First-principles data

r2SCAN meta-GGA gives Sc2Mg3Ag (Pmm2) a saturation magnetisation μ_0M_s of 0.072 T and a spin polarization of the density of states at the Fermi level of 23 %.

r2SCAN+U predicts that monoclinic Ba2GdO6U (C2/m) has a saturation magnetisation μ_0M_s of 0.56 T.

r2SCAN+U gives monoclinic Br8Na2SrU (P2/m) a saturation magnetisation μ_0M_s of 0.055 T.

r2SCAN+U predicts that orthorhombic F8Na2NpPb (Pmmm) has a saturation magnetisation μ_0M_s of 0.20 T.

r2SCAN+rVV10 gives hexagonal ordered VTe0.5Se1.5 (P-6m2) a saturation magnetisation μ_0M_s of 0.001 T and a spin polarization of the density of states at the Fermi level of -73 %.

r2SCAN meta-GGA predicts that orthorhombic Ge2IrLa5 (Pbam) has a saturation magnetisation μ_0M_s of 0.041 T and a spin polarization of the density of states at the Fermi level of -13 %.

r2SCAN+rVV10 predicts that monoclinic Br7In3Np (Cm) has a saturation magnetisation μ_0M_s of 0.094 T.

r2SCAN meta-GGA predicts that cubic IrTi3V (Pm-3m) has a saturation magnetisation μ_0M_s of 0.19 T and a spin polarization of the density of states at the Fermi level of -40 %.

r2SCAN meta-GGA predicts that orthorhombic O4PdRh (Fdd2) has a saturation magnetisation μ_0M_s of 0.19 T and a spin polarization of the density of states at the Fermi level of -95 %.

r2SCAN meta-GGA gives cubic MnO12Pu3Tl4 (Im-3m) a saturation magnetisation μ_0M_s of 0.42 T.

r2SCAN+U predicts that rhombohedral CrO12Rb2U3 (R-3m) has a saturation magnetisation μ_0M_s of 0.075 T.

r2SCAN meta-GGA predicts that orthorhombic AmEuO7Zr2 (Imma) has a saturation magnetisation μ_0M_s of 0.93 T and a spin polarization of the density of states at the Fermi level of 100 %.